Crystal, Symmetry, Method, Result
ZnBeTe2, P3m1, r²SCAN+rVV10 shifted to the HSE06 gap, ordinary refractive index at 589 nm 2.81; real part of the refractive index for E ∥ c at 589 nm 2.89
C₅H₉GdN₂O₈, "C222₁, orthorhombic", r²SCAN+rVV10 shifted to the HSE06 gap, "refractive index na at 589 nm 1.61; n (E ∥ b, λ = 589 nm) 1.63; real part of the refractive index for E ∥ c at 589 nm 1.57"
VLiRb₂I₆, "C2/m, monoclinic", r²SCAN+U+rVV10 shifted to the HSE06 gap, "refractive index at 589 nm in a direction 15° from the a axis 2.38; principal refractive index at 589 nm (axis inclined 21° to c) 2.40; n (E ∥ b, λ = 589 nm) 2.49"
ZnVTeO6, C2/c, r²SCAN shifted to the HSE06 gap, "principal refractive index at 589 nm (axis inclined 13° to c) 2.02; refractive index at 589 nm in a direction 14° from the a axis 2.29; n (E ∥ b, λ = 589 nm) 2.48"
C₅H₃NO₅, "C2/c, monoclinic", r²SCAN+rVV10 shifted to the HSE06 gap, "refractive index at 589 nm in a direction 18° from the a axis 1.71; principal refractive index at 589 nm (axis inclined 36° to c) 1.96; n (E ∥ b, λ = 589 nm) 2.12"
Na₂KRbO₂, "P3̄m1, trigonal", r²SCAN shifted to the HSE06 gap, ordinary refractive index at 589 nm 1.71; real part of the refractive index for E ∥ c at 589 nm 1.85
Tl₂GeCl₂F₄, "C2/m, monoclinic", r²SCAN+rVV10 shifted to the HSE06 gap, "principal refractive index at 589 nm (axis inclined 18° to c) 1.90; n (E ∥ b, λ = 589 nm) 1.91; refractive index at 589 nm in a direction 13° from the a axis 1.92"
C₉H₁₁MnN₉O₂, "C2/c, monoclinic", r²SCAN+rVV10 shifted to the HSE06 gap, "refractive index at 589 nm for light polarized nearly perpendicular to the ab plane 1.65; refractive index at 589 nm in a direction 5° from the a axis 1.83; n (E ∥ b, λ = 589 nm) 2.27"